1. hexagonal ordered MnSe$_{0.25}$Te$_{0.75}$ [P$\bar{6}$m2, hexagonal]: r²SCAN (remark: not the ground state) density of states N(E) averaged over approximately E$_{F}$ ± 0.2 eV 0.474 states/eV per atom, spin polarisation near the Fermi level 26.94 %, largest local spin magnetic moment μ$_{spin}$ 4.055 μ_B
2. orthorhombic CrZrPb$_{2}$O$_{6}$ [Pmm2, orthorhombic]: PBE+U a-axis lattice constant 5.655 angstrom, lattice parameter b 5.672 angstrom, lattice constant c 4.334 angstrom